cubic Y$_2$O$_3$ (Ia$\bar{3}$, no. 206), zirconium substituting for yttrium complexed with fluorine substituting for oxygen, charge -1, spin 1/2, on the Y site with 6 O at a mean 2.28 Å, about C1 symmetry, nucleus: Y with 5 O at 2.22 to 2.35 Å and 1 F at 2.31 Å, with the most spin / DD-PBE0 on HSE06 geometries (remark: hardly checked against measurements for such a metal; the orbital term is left out, and may be large; the isotropic part lacks core polarization) / isotropic hyperfine constant a of yttrium-89 -53.3 MHz / axial component b of the ⁸⁹Y hyperfine tensor (where A∥ = a + 2b) -2.99 MHz
2H-AlN, hydrogen at an interstitial site complexed with yttrium substituting for aluminum, charge 0, spin 1/2, about Cs symmetry, nucleus: Y with 1 H at 2.15 Å and 5 N at 2.16 to 2.90 Å, part of the defect, 2.15 Å from the atom with the most spin / HSE06 hybrid DFT (remark: this charge is never the stable one; the isotropic part lacks core polarization) / isotropic hyperfine constant a of yttrium-89 5.35 MHz / axial component b of the ⁸⁹Y hyperfine tensor (where A∥ = a + 2b) -6.29 MHz